Calculated properties

When Cs2Ce2Se5 (cesium cerium selenide) (space group Cmce) is calculated with r²SCAN+rVV10 shifted to the HSE06 gap, the computed absorption threshold measured from the band-gap energy is 0.00 eV, the photon energy at which the direct absorption coefficient reaches 10 μm⁻¹ is 1.32 eV, the coefficient of direct absorption for 589 nm light is 21 per μm and the ideal solar cell efficiency η (thickness L = 0.5 μm, direct absorption) is 33.3 %.
We ran r2SCAN on ScMn6Al6 (space group Imm2) and found that its elastic stiffness constant C11 is 250 GPa, its elastic stiffness constant C12 is 23.3 GPa, its elastic stiffness constant C13 is 26.2 GPa, its elastic stiffness constant C22 is 209 GPa, its elastic stiffness constant C23 is 43.0 GPa and its elastic stiffness constant C33 is 182 GPa.
When MnZr2S4 (manganese zirconium sulfide) (space group Cm) is calculated with r2SCAN, the d ln M/d ln V is 0.97 and the bulk modulus of elasticity is 58.2 GPa.
When Li2KPS4 (space group I-42m) is calculated with r²SCAN + spin-orbit coupling, the band gap Eg including spin-orbit coupling (r2SCAN) is 2.80 eV.